First-principles data

Task: estimate the r²SCAN result for Y6ZnSe3S2 (space group C2/m).
Answer: states at the Fermi level 0.32 per eV per atom

Q: What does r²SCAN give for CaPt4Ga2Al (space group R-3m)?
A: The states at the Fermi level is 0.36 per eV per atom.

Task: estimate the r²SCAN result for TiTaC (space group P3m1).
Answer: states at the Fermi level 0.65 per eV per atom

Task: estimate the r²SCAN result for MgAu5Bi (space group P4/mmm).
Answer: states at the Fermi level 0.30 per eV per atom

Task: estimate the r²SCAN result for CaMgPt2Ga4 (space group Amm2).
Answer: states at the Fermi level 0.32 per eV per atom

Task: estimate the r2SCAN+rVV10 result for AuSn3As (space group C2/m).
Answer: states at the Fermi level 0.37 per eV per atom

Q: What does r²SCAN give for Ba6PdAg5 (space group Cmmm)?
A: The states at the Fermi level is 0.82 per eV per atom.

Task: estimate the r²SCAN result for SrIr2GaSi (space group P4/nmm).
Answer: states at the Fermi level 0.34 per eV per atom

Task: estimate the r²SCAN result for Sr2CoAuN (space group P4/mmm).
Answer: states at the Fermi level 0.43 per eV per atom

Task: estimate the r2SCAN+rVV10 result for Nb3Te4 (space group P63/m).
Answer: states at the Fermi level 0.48 per eV per atom

Q: What does r2SCAN+U give for Ni2PtUO8 (space group Cmmm)?
A: The states at the Fermi level is 0.15 per eV per atom.

Q: What does r²SCAN give for SrAg2Al (space group Pnma)?
A: The states at the Fermi level is 0.31 per eV per atom.

Q: What does r²SCAN give for Ta6CrMn5 (space group Cmmm)?
A: The states at the Fermi level is 0.48 per eV per atom.

Q: What does r²SCAN give for TcTeS (space group F-43m)?
A: The states at the Fermi level is 0.028 per eV per atom.

Q: What does r²SCAN give for NiPdIn2 (space group Fm-3m)?
A: The states at the Fermi level is 0.37 per eV per atom.

Q: What does r²SCAN give for CeAuSiH (space group P-3m1)?
A: The states at the Fermi level is 0.30 per eV per atom.